K2Cu2GeS4 (space group P2/c) by r2SCAN+rVV10 -> net magnetization 0.00 μB/atom